ZnGa3Al (#2) | r2SCAN | number of electrons in occupied 3p states per Al atom 2.0 | occupied Al 3p band center relative to the Fermi level -4.73 eV
Ir2InGa (P4/mmm) | r2SCAN | number of electrons in occupied 4s states per Ga atom 1.0 | occupied Ga 4s band center relative to the Fermi level -8.15 eV | number of electrons in occupied 4p states per Ga atom 2.2 | occupied Ga 4p band center relative to the Fermi level -4.92 eV
Ca2Rh3ZnGe4 (#115) | r2SCAN | number of electrons in occupied 4d states per Rh atom 8.5 | occupied Rh 4d band center relative to the Fermi level -2.73 eV | number of electrons in occupied 3d states per Zn atom 9.9 | occupied Zn 3d band center relative to the Fermi level -7.65 eV | number of electrons in occupied 4s states per Ge atom 1.5 | occupied Ge 4s band center relative to the Fermi level -9.10 eV
AgSb2Te3 (#71) | r2SCAN+rVV10 | number of electrons in occupied 4d states per Ag atom 9.9 | occupied Ag 4d band center relative to the Fermi level -4.61 eV | number of electrons in occupied 5s states per Sb atom 1.9 | occupied Sb 5s band center relative to the Fermi level -9.37 eV | number of electrons in occupied 5p states per Sb atom 2.9 | occupied Sb 5p band center relative to the Fermi level -3.92 eV
Sc4Zn2Ga5 (P2/m) | r2SCAN | number of electrons in occupied 3d states per Sc atom 2.0 | occupied Sc 3d band center relative to the Fermi level -1.76 eV | number of electrons in occupied 3d states per Zn atom 9.9 | occupied Zn 3d band center relative to the Fermi level -7.57 eV | number of electrons in occupied 4s states per Ga atom 1.2 | occupied Ga 4s band center relative to the Fermi level -6.41 eV
TbIr2Ge2 (#129) | r2SCAN | number of electrons in occupied 5d states per Tb atom 2.1 | occupied Tb 5d band center relative to the Fermi level -2.86 eV | number of electrons in occupied 5d states per Ir atom 8.1 | occupied Ir 5d band center relative to the Fermi level -3.16 eV | number of electrons in occupied 4s states per Ge atom 1.3 | occupied Ge 4s band center relative to the Fermi level -9.71 eV
Sr2CeSnO6 (#14) | r2SCAN | number of electrons in occupied 5d states per Ce atom 1.5 | Ce 5d-band center vs. VBM (occupied states) -2.23 eV | number of electrons in occupied 4f states per Ce atom 0.9 | Ce 4f-band center vs. VBM (occupied states) -0.92 eV | number of electrons in occupied 5s states per Sn atom 0.7 | Sn 5s-band center vs. VBM (occupied states) -5.55 eV
Sr8Ga2Ge (#12) | r2SCAN | number of electrons in occupied 4p states per Ge atom 4.2 | occupied Ge 4p band center relative to the Fermi level -1.51 eV